Formula & Space group & Method & Result \\
\hline
SrBe$_{6}$ON$_{4}$ & C2/c & r2SCAN + SOC & valence spin splitting 0.00 meV; valence spin splitting coefficient α 0.00 eV Å; conduction spin splitting 0.00 meV; conduction spin splitting coefficient α 0.00 eV Å \\
CaNi6Al12 & R-3m & r2SCAN meta-GGA & permittivity at 633 nm (ε1) -0.62; permittivity at 633 nm (ε2) 33 \\
Sr$_{2}$InSn$_{6}$ & Immm & r2SCAN meta-GGA & field gradient Vzz (Sr) 0.84 ×10²¹ V/m²; field gradient's asymmetry (Sr) 0.46; quadrupole coupling size (Sr) 6.19 MHz; highest NQR line (Sr) 1.01 MHz; field gradient Vzz (In) 22.0 ×10²¹ V/m²; field gradient's asymmetry (In) 0.27 \\
FeCo$_{8}$ & I4/mmm & r2SCAN meta-GGA & interband ε2 (0.5 eV) 52; interband ε2 (0.75 eV) 30; interband ε2 (1 eV) 24; interband ε2 (1.25 eV) 21; interband ε2 (1.5 eV) 22; interband ε2 (2 eV) 22 \\
Pr$_{5}$Si$_{2}$O$_{8}$(SeO$_{3}$)$_{3}$F & P-1 & r2SCAN meta-GGA & mean Bader basin volume (Pr) 16.7 Å³; mean Bader basin volume (Si) 2.8 Å³; mean Bader basin volume (Se) 15.8 Å³; mean Bader basin volume (O) 14.4 Å³; mean Bader basin volume (F) 12.4 Å³ \\
MgCoNi & Imma & r2SCAN meta-GGA & log moment slope with log volume 0.65; hydrostatic bulk modulus 127 GPa \\
InSb$_{2}$Te$_{4}$ & Cmcm & r2SCAN+rVV10 & mean Bader basin volume (In) 24.5 Å³; mean Bader basin volume (Sb) 25.2 Å³; mean Bader basin volume (Te) 37.2 Å³ \\
Ni$_{5}$Ag$_{3}$ & Cmmm & r2SCAN meta-GGA & magnetisation 0.32 T; spin polarisation at Fermi level -62 % \\